With HSE06, we obtain for interstitial-type O defect near the boundary of non-crystalline Al2O3 on non-crystalline In3GaZn2O8 (located 2.4 Å from interface 1 within a-In3GaZn2O8, at q = +2 bonded to 2 Ga + 1 O, at q = -2 bonded to 2 Ga + 1 Zn) (remark: one site in one model; a metastable level; the glass itself may hold the carrier; not converged with the cell's size; its depth differs with its charge; this method missed its lab check) an E_t − E_v (-1/-2), a-In3GaZn2O8 of 0.92 eV, an E_C − E_t (-1/-2, a-In3GaZn2O8) of 1.34 eV, an E_t − E_v (-1/-2), a-Al2O3 of 0.77 eV and an E_C − E_t (-1/-2, a-Al2O3) of 4.67 eV.

With TASK, we obtain for C on O's site near the interface of amorphous HfO2 on amorphous In3GaZn2O8 (2.5 Å into the amorphous In3GaZn2O8 from interface 1) (remark: one site in one model; one charge is only metastable; the glass itself may hold the carrier; includes a wider rearrangement of the stack; its depth differs with its charge; the same calculation in HSE06 missed its lab check) an E_t − E_v (+4/+3), a-In3GaZn2O8 of 2.76 eV and an E_t − E_v (+2/+1), a-In3GaZn2O8 of 2.94 eV.